Computed values

1. YPtAl₅ (space group P4/mmm, No. 123): DFT (r2SCAN) mean Bader charge (Y) 1.31 e, mean Bader charge (Pt) -4.62 e, mean Bader charge (Al) 0.66 e
2. Fe₂Pd₆Ag (space group C2/m, No. 12): DFT (r2SCAN) mean Bader charge (Fe) 0.73 e, mean Bader charge (Pd) -0.26 e, mean Bader charge (Ag) 0.12 e
3. La₃MnAl₃Ge₂ (space group P6̄2m, No. 189): DFT (r2SCAN) mean Bader charge (La) 1.31 e, mean Bader charge (Mn) -0.72 e, mean Bader charge (Al) 0.08 e, mean Bader charge (Ge) -1.71 e
4. La2Ni4Al3 (space group Cmce): DFT (r2SCAN) mean Bader charge (La) 1.23 e, mean Bader charge (Ni) -1.40 e, mean Bader charge (Al) 1.05 e
5. Na4Li5(BO3)3 (space group C2/c): DFT (r2SCAN) mean Bader charge (Na) 0.88 e, mean Bader charge (Li) 0.89 e, mean Bader charge (B) 2.39 e, mean Bader charge (O) -1.68 e
6. NaGeBr₃ (space group R3c, No. 161): r²SCAN+rVV10 mean Bader charge (Na) 0.88 e, mean Bader charge (Ge) 1.00 e, mean Bader charge (Br) -0.63 e
7. Fr₂KScCl₆ (space group Fm3̄m, No. 225): r²SCAN+rVV10 mean Bader charge (Fr) 0.90 e, mean Bader charge (K) 0.84 e, mean Bader charge (Sc) 2.02 e, mean Bader charge (Cl) -0.78 e
8. CaRh6As4 (space group P-6m2): DFT (r2SCAN) mean Bader charge (Ca) 1.41 e, mean Bader charge (Rh) -0.19 e, mean Bader charge (As) -0.06 e
9. Ta5Ga3 (space group I4/mcm): DFT (r2SCAN) mean Bader charge (Ta) 0.59 e, mean Bader charge (Ga) -0.98 e
10. PtAuSb (space group C2/m, No. 12): DFT (r2SCAN) mean Bader charge (Pt) -0.58 e, mean Bader charge (Au) -0.22 e, mean Bader charge (Sb) 0.81 e
11. Hf3Ni3Bi4 (space group I-43d): DFT (r2SCAN) mean Bader charge (Hf) 1.56 e, mean Bader charge (Ni) -0.83 e, mean Bader charge (Bi) -0.55 e
12. Y₃Ga₅Al₆ (space group Pmmn, No. 59): DFT (r2SCAN) mean Bader charge (Y) 1.54 e, mean Bader charge (Ga) -1.76 e, mean Bader charge (Al) 0.70 e
13. La₂Pd₃ZnSb₄ (space group P4̄m2, No. 115): DFT (r2SCAN) mean Bader charge (La) 1.59 e, mean Bader charge (Pd) -0.75 e, mean Bader charge (Zn) 0.21 e, mean Bader charge (Sb) -0.29 e
14. C₁₄H₁₃N₅O₅ (space group P1̄, No. 2): r²SCAN+rVV10 mean Bader charge (C) 0.49 e, mean Bader charge (H) 0.13 e, mean Bader charge (O) -0.92 e, mean Bader charge (N) -0.79 e
15. La₃Pd₂AgIn₃ (space group P6̄2m, No. 189): DFT (r2SCAN) mean Bader charge (La) 1.44 e, mean Bader charge (Pd) -1.29 e, mean Bader charge (Ag) -0.80 e, mean Bader charge (In) -0.31 e
16. Y₃VO₅(OH)₃ (space group P2₁/m, No. 11): r²SCAN+U mean Bader charge (Y) 2.27 e, mean Bader charge (V) 2.12 e, mean Bader charge (O) -1.33 e, mean Bader charge (H) 0.57 e